DFT results

a-SiO₂ with 4.1 surface OH sites per nm², band of the skeletal bend at N bonded to two C and Hf (mixed with the skeletal bend at Hf bonded to N and three O; one mode per cell) at the reacting site after the step (O)2Hf(NEtMe)2* + H2O → (O)2Hf(NEtMe)(OH)* + HNEtMe (earlier: Hf(NEtMe)4 binds at O-H and loses NEtMe as HNEtMe, then the grafted group loses NEtMe as HNEtMe to another O-H), 1.5 nm² cell
functional: r2SCAN+rVV10
remark: such values missed their lab check in r2SCAN+rVV10; one small patch, and a learned potential made the glass; the product may have lower forms
harmonic frequency: 445 cm⁻¹
harmonic freq. (deuterated, H → D): 398 cm⁻¹